DFT (LDA) run on SnSSe [Imma, No. 74], (110) facet, 10.6-Å-thick slab (remark: doubtful: it includes the strain energy of another functional's geometry) finished: surface energy per unit area = 0.4 J/m²
DFT-PBEsol run on Heusler Ru2TiSn [Fm-3m], (110) surface, 8.8 Å film finished: surface energy per unit area = 2.3 J/m²
DFT-PBE run on CoMo2 [I4/mcm, No. 140], (101) facet, 9.2-Å-thick slab (remark: doubtful: it includes the strain energy of another functional's geometry) finished: surface energy per unit area = 3.0 J/m²
DFT-r2SCAN run on monoclinic NaOH [P21/m], (010) surface, 8.4 Å film finished: surface energy per unit area = 0.5 J/m²
PW91 run on ordered InP0.5Sb0.5 [R3m, No. 160], (11-20) facet, 6.6-Å-thick slab finished: surface energy per unit area = 0.5 J/m²
PET-OMat-S (machine-learned potential) run on InLiTe2 [P3m1, No. 156], (11-20) facet, 4.5-Å-thick slab finished: surface energy per unit area = 0.2 J/m²
DFT (LDA) run on CaBi2 [Cmcm], (001) surface, 11.3 Å film (remark: doubtful: it includes the strain energy of another functional's geometry) finished: surface energy per unit area = 0.7 J/m²
DFT-r2SCAN run on ordered Mg0.25Cd0.25Zn0.5S [Cm, No. 8], (010) facet, 7.8-Å-thick slab finished: surface energy per unit area = 0.5 J/m²
RPBE run on L12 Rh3Hf, (111) facet, 6.8-Å-thick slab (remark: doubtful: it includes the strain energy of another functional's geometry) finished: surface energy per unit area = 2.0 J/m²
DFT (LDA) run on Si2P2O [Cmc21], (010) surface, 12.7 Å film (remark: doubtful: it includes the strain energy of another functional's geometry) finished: surface energy per unit area = 0.9 J/m²
EAM (force field) run on TaW2 [Fmmm], (010) surface, 9.2 Å film finished: surface energy per unit area = 2.4 J/m²
PET-OMat-S (machine-learned potential) run on ordered PtGe0.5Si0.5 [Pmc2_1, No. 26], (010) facet, 12.2-Å-thick slab finished: surface energy per unit area = 1.5 J/m²
DFT-PBE run on CoIrRu2 [I4/mmm, No. 139], (100) facet, 5.6-Å-thick slab finished: surface energy per unit area = 2.9 J/m²
DFT-r2SCAN run on Sn3Hg [P6_3/mmc, No. 194], (0001) facet, 5.5-Å-thick slab (remark: doubtful: it includes the strain energy of another functional's geometry) finished: surface energy per unit area = 0.3 J/m²
DFT-PBEsol run on Ru2TiTa [P4/mmm, No. 123], (110) facet, 8.7-Å-thick slab finished: surface energy per unit area = 2.5 J/m²
DFT-PBEsol run on AgKTe [P4/nmm, No. 129], (100) facet, 11.8-Å-thick slab finished: surface energy per unit area = 0.3 J/m²
DFT-PBEsol run on PbLi2GeS4 [I-42m, No. 121], (100) facet, 9.7-Å-thick slab finished: surface energy per unit area = 0.4 J/m²
MACE-MPA-0 (machine-learned potential) run on Ni2GeSi [P21], (100) surface, 9.2 Å film finished: surface energy per unit area = 0.7 J/m²
PBEsol+D3 run on Ag3Sb [Pmmn, No. 59], (100) facet, 4.9-Å-thick slab (remark: doubtful: it includes the strain energy of another functional's geometry) finished: surface energy per unit area = 1.1 J/m²
PET-OMat-S (machine-learned potential) run on Sc2AlAs3 [Immm], (001) surface, 5.7 Å film finished: surface energy per unit area = 1.2 J/m²
PBE+rVV10L run on Sn8CuAu [C222, No. 21], (010) facet, 5.9-Å-thick slab (remark: doubtful: it includes the strain energy of another functional's geometry) finished: surface energy per unit area = 0.5 J/m²
DFT-r2SCAN run on rutile HfO2, (001) facet, 6.4-Å-thick slab (remark: doubtful: it includes the strain energy of another functional's geometry) finished: surface energy per unit area = 1.9 J/m²
PET-MAD-S 1.6 (machine-learned potential) run on sellaite (MgF2), (101) facet, 5.2-Å-thick slab finished: surface energy per unit area = 0.9 J/m²
DFT-PBEsol run on Ga2Li3 [R-3m, No. 166], (0001) facet, 18.4-Å-thick slab finished: surface energy per unit area = 1.9 J/m²
DFT-PBEsol run on Cs2GeCS [P-6m2, No. 187], (11-20) facet, 7.1-Å-thick slab (remark: doubtful: the cells may differ in a second way, such as a distortion that only some of them made, so their differences needn't come from the stated change) finished: surface energy per unit area = -0.4 J/m²
DFT-r2SCAN run on Ba2Si [Fm-3m], (111) surface, 13.9 Å film finished: surface energy per unit area = 0.3 J/m²
MACE-MPA-0 (machine-learned potential) run on MnKP [P4/nmm, No. 129], (100) facet, 5.7-Å-thick slab (remark: not the ground state) finished: surface energy per unit area = 0.6 J/m²
PET-OMat-S (machine-learned potential) run on InTe-I, (101) facet, 11.1-Å-thick slab finished: surface energy per unit area = 0.3 J/m²
PET-OMat-S (machine-learned potential) run on B3SbAs2 [Imm2], (010) surface, 10.5 Å film finished: surface energy per unit area = 1.5 J/m²
DFT-PBEsol run on CdNa2Cl4 [Pbam, No. 55], (010) facet, 17.7-Å-thick slab finished: surface energy per unit area = 0.2 J/m²
PBEsol+D3(BJ) run on cubic GaN, (110) facet, 11.0-Å-thick slab (remark: doubtful: it includes the strain energy of another functional's geometry) finished: surface energy per unit area = 2.5 J/m²
optB88-vdW run on MnTi2Ca2O8 [C2/m, No. 12], (110) facet, 15.6-Å-thick slab (remark: doubtful: it includes the strain energy of another functional's geometry) finished: surface energy per unit area = 1.1 J/m²